compound; symmetry; system; method; remark; result; expt.
Mg3PdAu8; P-4m2; -; EAM (force field); -; "shear modulus (Hill average) 31.99 GPa; Young's modulus (Hill average) 88.21 GPa; elastic constant C11 166.3 GPa; elastic constant C12 90.95 GPa; elastic constant C13 105.2 GPa; elastic constant C33 156.3 GPa"; -
TaWRh6; P4/mmm; -; PET-OMat-S (machine-learned potential); -; "shear modulus (Hill average) 148.1 GPa; Young's modulus (Hill average) 373.8 GPa; elastic constant C11 401.2 GPa; elastic constant C12 191.1 GPa; elastic constant C13 191.0 GPa; elastic constant C33 401.8 GPa"; -
rock-salt ZnO; -; -; vdW-DF; -; "shear modulus (Hill average) 78.19 GPa; Young's modulus (Hill average) 203.0 GPa; energy relative to the zinc blende structure 103.5 meV/atom"; "ZnO (P63mc): Young's modulus 123 GPa; ZnO (hexagonal, P63mc): shear modulus 45 GPa (polycrystal, 293 K)"
Ga5AlAs6; R3; -; GFN1-xTB (tight binding); -; "shear modulus (Hill average) 29.35 GPa; Young's modulus (Hill average) 74.60 GPa; elastic constant C11 97.86 GPa; elastic constant C12 37.72 GPa; elastic constant C13 25.08 GPa; elastic constant C33 116.8 GPa"; -
LiScO2; R-3m; -; rigid-ion Morse (force field); -; "shear modulus (Hill average) 51.76 GPa; Young's modulus (Hill average) 136.3 GPa; elastic constant C11 300.3 GPa; elastic constant C12 105.8 GPa; elastic constant C13 57.78 GPa; elastic constant C33 151.1 GPa"; -
In8P3As5; Pm; Pm ordering, 46% unlike pairs; GFN1-xTB (tight binding); -; "shear modulus (Hill average) 17.58 GPa; Young's modulus (Hill average) 47.91 GPa; energy relative to the Amm2 order with 42% unlike pairs -1.290 meV/atom; Poisson's ratio (Hill average) 0.362; Vickers hardness (empirical estimate) 2.655 GPa; longitudinal speed of sound in a polycrystal 3.942 km/s"; -
ScAlSiO; R-3m; -; SevenNet-l3i5 (machine-learned potential); -; "shear modulus (Hill average) 28.62 GPa; Young's modulus (Hill average) 77.12 GPa; elastic constant C11 137.0 GPa; elastic constant C12 90.43 GPa; elastic constant C13 69.60 GPa; elastic constant C33 80.15 GPa"; -
Ti2Sn3O10; P42/mnm; -; MACE-MPA-0 (machine-learned potential); -; "shear modulus (Hill average) 89.00 GPa; Young's modulus (Hill average) 228.7 GPa; energy relative to the Cmm2 order -2.283 meV/atom; Poisson's ratio (Hill average) 0.285; longitudinal speed of sound in a polycrystal 7.176 km/s; transverse speed of sound in a polycrystal 3.936 km/s"; -
LaGeNO2; Pmma; -; MACE-MPA-0 (machine-learned potential); -; "shear modulus (Hill average) 105.9 GPa; Young's modulus (Hill average) 261.6 GPa; Poisson's ratio (Hill average) 0.235; longitudinal speed of sound in a polycrystal 6.541 km/s; transverse speed of sound in a polycrystal 3.849 km/s; elastic Debye temperature 555.3 K"; -
In2AuSb3; Cm; ordered, space group Cm; PET-OMat-S (machine-learned potential); -; "shear modulus (Hill average) 5.25 GPa; Young's modulus (Hill average) 15.11 GPa; highest zone-centre vibration of the computed cell 161.9 cm⁻¹; energy relative to the Imm2 order -6.927 meV/atom; Poisson's ratio (Hill average) 0.439; longitudinal speed of sound in a polycrystal 2.743 km/s"; -
Pb2ZrHfO6; P4/mmm; -; MACE-MPA-0 (machine-learned potential); -; "shear modulus (Hill average) 79.91 GPa; Young's modulus (Hill average) 206.6 GPa; elastic constant C11 267.6 GPa; elastic constant C12 134.9 GPa; elastic constant C13 95.48 GPa; elastic constant C33 307.3 GPa"; -
MgTe; Fm-3m; P3221 starting geometry; PBE+D3(BJ); -; "shear modulus (Hill average) 36.34 GPa; Young's modulus (Hill average) 89.42 GPa; elastic constant C11 111.9 GPa; elastic constant C12 27.00 GPa; elastic constant C44 32.75 GPa; energy relative to the rocksalt structure 1.84 meV/atom"; -
AgPdSn; I4/mmm; -; PET-OMat-S (machine-learned potential); -; "shear modulus (Hill average) 27.84 GPa; Young's modulus (Hill average) 75.82 GPa; elastic constant C11 119.8 GPa; elastic constant C12 85.56 GPa; elastic constant C13 73.00 GPa; elastic constant C33 120.6 GPa"; -
As2Te2ClI; P3m1; -; PET-OMAD-S+D3(BJ) (machine-learned potential); -; "shear modulus (Hill average) 18.33 GPa; Young's modulus (Hill average) 47.11 GPa; elastic constant C11 64.21 GPa; elastic constant C12 28.02 GPa; elastic constant C13 24.39 GPa; elastic constant C33 50.52 GPa"; -
PbTiO2Se; P4/mmm; -; MACE-MPA-0 (machine-learned potential); -; "shear modulus (Hill average) 50.27 GPa; Young's modulus (Hill average) 129.0 GPa; elastic constant C11 219.7 GPa; elastic constant C12 114.3 GPa; elastic constant C13 27.33 GPa; elastic constant C33 155.9 GPa"; -
Zr10AlGaSi6; P-31m; -; PET-MAD-S 1.6 (machine-learned potential); -; "shear modulus (Hill average) 75.74 GPa; Young's modulus (Hill average) 187.6 GPa; elastic constant C11 234.2 GPa; elastic constant C12 73.54 GPa; elastic constant C13 63.51 GPa; elastic constant C33 209.2 GPa"; -
Ca4Al6O12S; I-43m; -; DFT-PBE; -; "shear modulus (Hill average) 30.81 GPa; Young's modulus (Hill average) 82.86 GPa; elastic constant C11 119.2 GPa; elastic constant C12 73.79 GPa; elastic constant C44 37.78 GPa"; -
beta-LiPb; Pm-3m; -; CHGNet 0.3.0 (machine-learned potential); -; "shear modulus (Hill average) 4.19 GPa; Young's modulus (Hill average) 12.05 GPa; elastic constant C11 33.10 GPa; elastic constant C12 30.98 GPa; elastic constant C44 9.47 GPa; Poisson's ratio (Hill average) 0.437"; -
FeRu; Pm-3m; -; PET-OMat-S (machine-learned potential); -; "shear modulus (Hill average) 91.36 GPa; Young's modulus (Hill average) 235.0 GPa; energy relative to the P4/nmm structure 66.36 meV/atom; Poisson's ratio (Hill average) 0.286; longitudinal speed of sound in a polycrystal 5.507 km/s; transverse speed of sound in a polycrystal 3.014 km/s"; -
Pt3Cd3ZnSn; Pmm2; -; PET-OMat-S (machine-learned potential); -; "shear modulus (Hill average) 19.86 GPa; Young's modulus (Hill average) 54.84 GPa"; -
InGaO3; P63/mmc; -; PBE+D3(BJ); -; "shear modulus (Hill average) 72.35 GPa; Young's modulus (Hill average) 190.6 GPa; elastic constant C11 260.3 GPa; elastic constant C12 141.6 GPa; elastic constant C13 123.4 GPa"; -
In3GaAs4; Amm2; -; DFT-PBEsol; doubtful; "shear modulus (Hill average) 27.46 GPa; Young's modulus (Hill average) 71.14 GPa; Poisson's ratio (Hill average) 0.295; Vickers hardness (empirical estimate) 4.146 GPa; longitudinal speed of sound in a polycrystal 4.135 km/s; transverse speed of sound in a polycrystal 2.228 km/s"; -
Cr2SeTe; P-3m1; -; PET-OMat-S (machine-learned potential); -; "shear modulus (Hill average) 20.10 GPa; Young's modulus (Hill average) 54.09 GPa; elastic constant C11 89.22 GPa; elastic constant C12 51.93 GPa; elastic constant C13 40.14 GPa; elastic constant C33 84.60 GPa"; -
Fe2PtNi; P4mm; -; MACE-MPA-0 (machine-learned potential); -; "shear modulus (Hill average) 89.89 GPa; Young's modulus (Hill average) 234.9 GPa; elastic constant C11 333.2 GPa; elastic constant C12 83.69 GPa; elastic constant C13 169.1 GPa; elastic constant C33 323.5 GPa"; -